vdW-DF3-opt1 gives C_i⁰ in CaMgCu (space group P4/nmm) (48-atom supercell, elemental reference states) (remark: doubtful: it includes the strain energy of another functional's geometry) an E_f of 1.22 eV.
HSE06 gives Ti_In⁰ in TiRuRhIn (space group F-43m) (32-atom supercell, elemental reference states) (remark: doubtful: it includes the strain energy of another functional's geometry) an E_f of -0.69 eV.
HSE06 predicts that a neutral Nb vacancy in Nb2Pd9Sb (space group P4/mmm) (24-atom cell, from the pure elements) (remark: doubtful: it includes the strain energy of another functional's geometry) has an E_f of 1.54 eV.
vdW-DF2 predicts that V_S⁰ (site 3 of 3) in BaCu2GeS3Se (space group P1) (32-atom supercell, elemental reference states) (remark: doubtful: it includes the strain energy of another functional's geometry) has an E_f of 0.92 eV.
optB86b-vdW predicts that V_Si⁰ (next to 4 Si) in a sheet of Si2Te (supercell of 24 atoms, under silicon-rich conditions) (remark: doubtful: it includes the strain energy of another functional's geometry) has an E_f of 2.00 eV.
r2SCAN predicts that V_Sr⁰ (site 2 of 3) in Sr7Au3 (space group P63mc) (supercell of 40 atoms, under strontium-rich conditions) has an E_f of 1.62 eV.
MS0 predicts that V_S⁰ (next to 1 Nb and 2 Sn) in NbMoSn2S8 (space group Pmm2) (24-atom supercell, elemental reference states) (remark: doubtful: it includes the strain energy of another functional's geometry) has an E_f of -0.11 eV.
PBEsol predicts that Au_Pt⁰ (next to 2 Au and 10 Pt) in Pt8Au (space group I4/mmm) (supercell of 27 atoms, under platinum-rich conditions) has an E_f of -0.19 eV.
PET-MAD-S 1.6 (machine-learned potential) predicts that a neutral As interstitial in Sc5TiAs6 (space group C2/m) (36-atom cell, from the pure elements) has an E_f of 3.77 eV.
PBEsol gives Li_i⁰ in TiTaV2O6 (space group R3) (40-atom supercell, elemental reference states) an E_f of -0.48 eV.
r2SCAN+SOC gives a neutral Nb vacancy (site 2 of 6) in Nb14RuPt (space group Cmmm) (32-atom cell, from the pure elements) an E_f of 3.13 eV.
LDA gives V_P⁰ (9-fold site) in Sc3Ni4P4 (space group C2/m) (33-atom supercell, elemental reference states) (remark: doubtful: it includes the strain energy of another functional's geometry) an E_f of 3.44 eV.